- Ca4Cu (Pm-3m), Au substituting for Cu, 1 in 8: HSE (remark: doubtful) density of states within about 0.4 eV of the Fermi energy 0.803 states/eV per atom
- rhombohedral C7 Nb4 Ta3 (No. 166), P substituting for C (P_C) (site 2 of 4), with 4.76% phosphorus: r²SCAN density of states within about 0.4 eV of the Fermi energy 0.333 states/eV per atom
- cubic Ag1 Ca1 Cu4 (No. 216), neutral vacant Cu site (Va_Cu), simulation box of 24 atoms: r2SCAN+SOC density of states within about 0.4 eV of the Fermi energy 0.361 states/eV per atom
- trigonal Ca1 Cu6 Sb4 (No. 143), neutral vacant Sb site (Va_Sb) (7-fold site), simulation box of 33 atoms: GGA-PBEsol density of states within about 0.4 eV of the Fermi energy 0.327 states/eV per atom
- LaCu5 (F-43m), neutral Cu vacancy (16-fold site), 24-atom cell: r2SCAN+SOC density of states within about 0.4 eV of the Fermi energy 0.459 states/eV per atom
- tetragonal Ba1 Co1 Fe1 P2 (No. 119), neutral Fe-on-Co antisite (Fe_Co), simulation box of 25 atoms: HSE density of states within about 0.4 eV of the Fermi energy 0.250 states/eV per atom
- orthorhombic B6 Fe2 U1 (No. 71), Ni substituting for Fe (Ni_Fe), with 25% nickel: GGA-PBEsol density of states within about 0.4 eV of the Fermi energy 0.743 states/eV per atom, spin polarization ratio near the Fermi energy 14.83 %, M_tot per cell 1.515 μ_B, maximum site-projected spin moment 0.649 μ_B
- rhombohedral Cu2 La1 Ni1 (No. 160), neutral Cu-on-Ni antisite (Cu_Ni), simulation box of 32 atoms: vdW-DF-C09 density of states within about 0.4 eV of the Fermi energy 0.603 states/eV per atom
- Hf2ZrTiN2 (Amm2), neutral Hf vacancy, 24-atom cell: BEEF-vdW density of states within about 0.4 eV of the Fermi energy 0.598 states/eV per atom
- FeAl6 (Cmcm), Zn substituting for Al (site 2 of 3), 1 in 24: GGA-PBEsol density of states within about 0.4 eV of the Fermi energy 0.325 states/eV per atom
- ε-TiO: r2SCAN+D3(BJ) density of states within about 0.4 eV of the Fermi energy 0.171 states/eV per atom
- hexagonal Co7 Rh3 (No. 187), Ni substituting for Rh (Ni_Rh) (site 1 of 2), with 11.1% nickel: GGA-PBEsol density of states within about 0.4 eV of the Fermi energy 1.142 states/eV per atom, spin polarization ratio near the Fermi energy -18.71 %, M_tot per cell 40.44 μ_B, maximum site-projected spin moment 1.799 μ_B
- trigonal Al2 C4 Ti3 W3 (No. 156), neutral vacant W site (Va_W) (site 2 of 3), simulation box of 48 atoms: HSE density of states within about 0.4 eV of the Fermi energy 0.322 states/eV per atom
- trigonal Fe8 Nb3 Y1 (No. 156), neutral vacant Nb site (Va_Nb) (next to 12 Fe, 1 Nb and 3 Y), simulation box of 36 atoms: GGA-PBEsol density of states within about 0.4 eV of the Fermi energy 1.246 states/eV per atom, spin polarization ratio near the Fermi energy -5.73 %, M_tot per cell 22.86 μ_B, maximum site-projected spin moment 1.431 μ_B
- monoclinic C4 Hf3 Ti1 (No. 12), Ta substituting for Ti (Ta_Ti), 1/6 substitution: BEEF-vdW density of states within about 0.4 eV of the Fermi energy 0.160 states/eV per atom
- hexagonal Cr1 Ga1 Mg14 (No. 187): r2SCAN+rVV10 density of states within about 0.4 eV of the Fermi energy 0.343 states/eV per atom, spin polarization ratio near the Fermi energy -6.09 %, maximum site-projected spin moment 4.228 μ_B
- tetragonal Co9 Si2 Th1 (No. 141), neutral vacant Co site (Va_Co) (10-fold site), simulation box of 24 atoms: r2SCAN+rVV10 density of states within about 0.4 eV of the Fermi energy 0.956 states/eV per atom, spin polarization ratio near the Fermi energy -47.91 %, M_tot per cell 22.61 μ_B, maximum site-projected spin moment 1.679 μ_B
- A15 Mo3Ge, Au substituting for Mo (Au_Mo), 1/24 substitution: HSE density of states within about 0.4 eV of the Fermi energy 0.423 states/eV per atom
- 2H-NbSe2: rev-vdW-DF2 (remark: doubtful: the cells may differ in a second way, such as a distortion that only some of them made, so their differences needn't come from the stated change) density of states within about 0.4 eV of the Fermi energy 0.743 states/eV per atom
- tetragonal Ga2 Ru2 Sc1 (No. 127), neutral Sc-on-Ga antisite (Sc_Ga), simulation box of 30 atoms: HSE density of states within about 0.4 eV of the Fermi energy 0.321 states/eV per atom
- A15 Nb3Pt, Cr substituting for Nb (Cr_Nb), 1/24 substitution: GGA-PBEsol density of states within about 0.4 eV of the Fermi energy 1.075 states/eV per atom, spin polarization ratio near the Fermi energy 1.11 %, M_tot per cell 2.104 μ_B, maximum site-projected spin moment 1.629 μ_B
- TiP-type ZrP, Nb substituting for Zr (Nb_Zr), 1/16 substitution: GGA-PBEsol density of states within about 0.4 eV of the Fermi energy 0.303 states/eV per atom
- TaCu2Zn3 (P4/mmm): HSE density of states within about 0.4 eV of the Fermi energy 0.268 states/eV per atom
- cubic Mo1 Ta1 Ti1 W1 (No. 216): HISS density of states within about 0.4 eV of the Fermi energy 0.984 states/eV per atom
- Ti2IrNiCu2Al2 (P-4m2): TM density of states within about 0.4 eV of the Fermi energy 0.563 states/eV per atom
- orthorhombic O3 Ti2 (No. 71): GGA-PBEsol density of states within about 0.4 eV of the Fermi energy 0.464 states/eV per atom
- monoclinic Hf1 S2 Se1 Ta1 Te1 (No. 6): BEEF-vdW density of states within about 0.4 eV of the Fermi energy 0.429 states/eV per atom
- monoclinic Ge1 Ni5 Pt3 Si3 (No. 6), neutral interstitial O atom (O_i), simulation box of 24 atoms: PBEsol+U density of states within about 0.4 eV of the Fermi energy 0.259 states/eV per atom
- hexagonal Ga1 Zr2 (No. 194), neutral vacant Ga site (Va_Ga), simulation box of 36 atoms: r²SCAN density of states within about 0.4 eV of the Fermi energy 0.933 states/eV per atom
- rhombohedral In3 Te4 (No. 166): optPBE-vdW density of states within about 0.4 eV of the Fermi energy 0.300 states/eV per atom
- tetragonal La1 P1 Pd5 (No. 123), As substituting for P (As_P), 1/4 substitution: r2SCAN+rVV10 density of states within about 0.4 eV of the Fermi energy 0.357 states/eV per atom
- rhombohedral Ag2 Al2 Cu3 (No. 160), neutral vacant Cu site (Va_Cu) (next to 3 Al and 9 Cu), simulation box of 28 atoms: r²SCAN density of states within about 0.4 eV of the Fermi energy 0.292 states/eV per atom